First-principles data

* monoclinic HfO2 (No. 14), Zr_{Hf}–Cu_{i} pair, charge 0, spin 1/2, about C1 symmetry, nucleus: Cu with 3 O at 1.95 to 2.19 Å, 1 Zr at 2.55 Å and 3 Hf at 2.63 to 2.74 Å, part of the defect, 2.55 Å from the atom with the most spin: HSE06 (remark: transition-metal guests' couplings missed their lab check; this charge is never the stable one) isotropic hyperfine coupling constant a_iso for ⁶³Cu 1834 MHz, axial hyperfine parameter b of copper-63 (A∥ = a_iso + 2b) 41.9 MHz
* wurtzite ZnO (P63mc), Cu on Zn's site next to S on O's site, charge +2, spin 1/2, about C1 symmetry, nucleus: Cu with 2 O at 1.82 Å, 1 S at 2.18 Å and 2 Zn at 2.59 to 2.72 Å, part of the defect and with the most spin: DD-PBE0 on HSE06 geometries (remark: transition-metal guests' couplings missed their lab check; much of the isotropic part may be the PAW potential's error; the orbital term is left out, and may be large) isotropic hyperfine coupling constant a_iso for ⁶³Cu -91.3 MHz